When the (0001) facet of hexagonal manganese (Mn) (No. 194) (9.9 Å film) is calculated with MEAM (force field), the surface energy γ is 1.34 J m⁻².

We ran GGA-PBEsol on the tetragonal InPSr(100) surface (No. 129) (4.3 Å film) and found that its surface energy γ is 0.74 J m⁻².

We ran PET-OMat-S (machine-learned potential) on the tetragonal AgLa2Sn2(100) surface (No. 127) (11.4 Å film) and found that its surface energy γ is 0.82 J m⁻².

When the tetragonal AgCdCsTe2(100) surface (No. 119) (9.1 Å film) is calculated with GGA-PBEsol, the surface energy γ is 0.29 J m⁻².

When the tetragonal PtZn3(100) surface (No. 139) (9.3 Å film) is calculated with MACE-MPA-0 (machine-learned potential), the surface energy γ is 1.19 J m⁻².

We ran HSE06 hybrid DFT on the monoclinic RuSeSn(100) surface (No. 14) (11.8 Å film) (remark: doubtful: it includes the strain energy of another functional's geometry) and found that its surface energy γ is 0.66 J m⁻².

We ran GGA-PBEsol on the trigonal IMgO6Tl(11-20) surface (No. 149) (5.2 Å film) and found that its surface energy γ is 0.96 J m⁻².

We ran GGA-PBEsol on the (010) surface of Hf3WC4 (C2/m) (6.4 Å film) and found that its surface energy γ is 3.44 J m⁻².